Calculated properties

DFT-PBEsol predicts that In substituting for Al (site 2 of 7) in WAl4 (Cm) (1 in 24) has an energy of substitution of 0.96 eV.